Computed values

When Zn2Ge2P3Sb [No. 5] (-1.2% [010] uniaxial strain) is calculated with DD-r2SCANH, the computed smallest direct gap is 1.383 eV.
We ran GGA-PBEsol on HfV3Pt4 [No. 107] and found that its volume is 15.1 Å³ per atom.
We ran r2SCAN+rVV10 on Sn2GeS5Se [P3m1] and found that its density is 4.503 g/cm³, its mean distance to the nearest neighbour is 2.540 Å, its lattice constant a is 3.610 Å, its lattice constant c is 17.95 Å and its mean distance from the Ge site to its 6 nearest neighbours is 2.472 Å.
When Ba2BiTaO6 [No. 12] (-2% [001] uniaxial strain) is calculated with r²SCAN, the longest distance from O to its first shell of neighbours is 1.998 Å and the mean transverse strain is 0.716 %.